| Crystal | Space group | Functional | Density of states within about 0.4 eV of the Fermi energy [states/eV per atom] |
|---|---|---|---|
| ZnCdGeSiAs4 | I-4 | optB88-vdW | 0.168 |